DFT results

- NaFeSe2O8 (space group C2/m), Cl substituting for O (site 3 of 3), 1 in 24: LDA total spin magnetic moment of the cell 14 μB, largest local spin magnetic moment μ_spin 3.837 μB
- Ca3Cu7Ga2 (space group C2/m): PBEsol DOS within ~0.4 eV of E_F 0.468 states/eV per atom
- strontium platinum germanide (SrPt2Ge) (space group No. 194), (10-10) surface, 11.3 Å film: MS-B86bl DOS within ~0.2 eV of E_F 0.463 states/eV per atom
- LuYO4 (space group Cm), (010) surface, 5.4 Å film: r²SCAN+D3(BJ)-ATM ionization potential (IP) 4.06 eV
- CuClI (space group No. 12): r²SCAN+D3(BJ) average interlayer distance d 6.252 Å
- barium bismuth oxide (BaBiO3) (space group No. 146), P_Bi center (site 2 of 2), 1 in 8: mBEEF calculated largest E_g near the Fermi energy 1.966 eV, calculated HOMO-LUMO gap 1.966 eV
- α-UO3(10-10) surface (space group No. 164), 16.3 Å film: PBEsol γ_surf 0.68 J/m²
- Mn7FePd6Ni2 intermetallic (space group No. 5): PBEsol (remark: not the ground state) net spin moment 2.10 Bohr magnetons per atom
- ThNiSi (space group I41md): LDA DOS within ~0.2 eV of E_F 0.916 states/eV per atom
- sodium yttrium scandium selenide (Na2YScSe4) (space group No. 10), neutral V_Y center, 32-atom cell, from the pure elements: r²SCAN+D3(BJ) defect formation enthalpy ΔH_f 9.18 eV
- ZrRhZnIn intermetallic (space group No. 216), (110) surface, 4.6 Å film: r²SCAN γ_surf 1.40 J/m²
- Te(311) surface (space group No. 221), 10.5 Å film: MVS DOS within ~0.2 eV of E_F 0.398 states/eV per atom
- calcium rhodium aluminum silicide (Ca2Rh4AlSi3) (space group No. 115), neutral V_Si center (5-fold site), 40-atom cell, from the pure elements: r²SCAN (remark: doubtful) defect formation enthalpy ΔH_f 3.29 eV
- Al4Co4Rh2Ru2TiTa3 (space group No. 42): PBEsol ΔH_f -0.60 eV per atom
- Au2Ag8In intermetallic (space group No. 12), (001) surface, 12.5 Å film: HISS (remark: doubtful: it includes the strain energy of another functional's geometry) γ_surf 1.06 J/m²
- 2H-WTe2 (space group No. 194), As_Te center, 1 in 16: r²SCAN+rVV10 substitution energy 0.65 eV